Calculations on PdNiSi2 (space group Pmc21) with DFT (PBE) yield a mean density of states in a window of roughly ±0.2 eV centred on EF of 0.276 states/eV per atom.
With DFT (PBEsol), we obtain for PbGaAg4Mn2 (space group R-3m) a mean density of states in a window of roughly ±0.2 eV centred on EF of 0.360 states/eV per atom, a spin polarization ratio near the Fermi energy of -21.40 % and a largest local spin magnetic moment μ_spin of 3.863 μB.
With LAK, we obtain for SnCd5 (space group R32) (+2% biaxial strain parallel to (0001), zero out-of-plane strain) a mean density of states in a window of roughly ±0.2 eV centred on EF of 0.385 states/eV per atom.
Calculations on MnTiSr2O6 (space group P4/mmm) (at 8 GPa) with PBE+U (remark: not the ground state; doubtful) yield a mean density of states in a window of roughly ±0.2 eV centred on EF of 0.058 states/eV per atom and a spin polarization ratio near the Fermi energy of -13.33 %.
Calculations on Ta2AuAg (space group Pmmm) with DFT (r2SCAN) yield a mean density of states in a window of roughly ±0.2 eV centred on EF of 0.683 states/eV per atom and an average Fermi velocity of 5.265 10⁵ m/s.
With RPBE, we obtain for CsCl-type ruthenium monosilicide (+1% (001) biaxial strain) (remark: doubtful: the k-mesh, or the interpolation on it, may be too coarse) a mean density of states in a window of roughly ±0.2 eV centred on EF of 0.144 states/eV per atom.
With WC, we obtain for NbW3Mo2 (space group Amm2) a mean density of states in a window of roughly ±0.2 eV centred on EF of 0.457 states/eV per atom.
With LDA+U, we obtain for barium iron tantalate (space group P4/mmm) (remark: not the ground state) a mean density of states in a window of roughly ±0.2 eV centred on EF of 0.037 states/eV per atom, a spin polarization ratio near the Fermi energy of 3.55 % and a largest local spin magnetic moment μ_spin of 4.162 μB.